| Compound | Symmetry | System | Functional | Remark | CBM effective mass [m0] |
|---|---|---|---|---|---|
| I4 Li1 Mn1 Na1 | I-4, No. 82 | - | PBEsol | doubtful | 6.88 |
| C2 F6 O6 S2 Zn1 | R-3, No. 148 | two-dimensional structure, 1 layer | rVV10 | - | 1.00 |
| As1 Ga1 In2 P2 | Cm, No. 8 | - | r2SCAN+D3(BJ)-ATM | - | 0.07 |
| Cd1 Mg1 S3 Zn1 | P6_3mc, No. 186 | - | HSE06 | - | 0.20 |
| Br2 Cs2 I4 U1 | I4/mmm, No. 139 | - | r2SCAN | doubtful: the gap is so narrow that the bands may be inverted | 2.79 |
| As1 Ba2 Na3 Sb2 Sr1 | Amm2, No. 38 | - | mBJ | - | 0.44 |
| HfH2Se2 | C2/m | - | mBEEF | doubtful | 0.56 |
| Cu2 S2 Si1 Te2 Zn1 | Fmm2, No. 42 | - | M06-SX | - | 0.28 |
| ordered BaPbHf0.5Zr1.5O6 | P-4m2, No. 115 | - | r2SCAN | - | 0.39 |
| La3LuO6 | Cm | - | r2SCAN | - | 1.57 |
| ordered Ga0.8Al0.2P0.6Sb0.4 | Cm, No. 8 | - | r2SCAN+SOC | - | 0.24 |
| ordered ScSbSe0.5S2.5 | Pm, No. 6 | - | r2SCAN+rVV10 | - | 0.72 |
| Hf2ZrTiS8 | Pm | - | r2SCAN+D3(BJ) | doubtful | 0.80 |
| ordered Hf0.25Zr0.75S2 | P2/m, No. 10 | two-dimensional structure, 1 layer | GLLB-SC | doubtful | 0.53 |
| In2 S3 Si1 | P-1, No. 2 | two-dimensional structure, 1 layer | r2SCAN+rVV10 | - | 0.78 |
| As3 Cs1 Mg1 Zn3 | Pmm2, No. 25 | - | r2SCAN-L | - | 0.22 |
| ordered ZnW0.5Mo0.5N2 | P-6m2, No. 187 | - | PBEsol | doubtful: the gap is so narrow that the bands may be inverted | 0.48 |
| Rb3K2CuAsP | R3m | - | r2SCAN | - | 0.24 |
| Ba2 F2 Na2 S1 Se1 | Imma, No. 74 | - | vdW-DF2 | - | 0.34 |
| MgZnGeO4 | Imma | - | mBJ | - | 0.37 |
| Cu4 Ge1 S8 Ti1 Zn2 | Pm, No. 6 | - | rVV10 | doubtful | 1.54 |
| Br1 Cl5 K2 S1 | I4mm, No. 107 | - | HSE06 | - | 0.51 |
| Ag6Ga4Al2Se5S7 | P1 | - | PBEsol | - | 0.13 |
| KPb2C2O6F | P63/mmc | - | vdW-DF-C09 | - | 0.56 |